At the r²SCAN on r²SCAN+rVV10 geometries level, a surface Co atom (bonded to 12 Co; 1.9 Å below the surface's top heavy atom; one of 16 alike) of clean (0001) surface of cobalt shows a ground-state q_Bader(Co) of 0.02 e, a Bader atomic charge q(Co) in the core-hole final state, hole charge counted of -0.08 e, a local spin moment m_s(Co) in the ground state of 1.80 μB and a local spin moment m_s(Co) with the core hole present of 0.50 μB.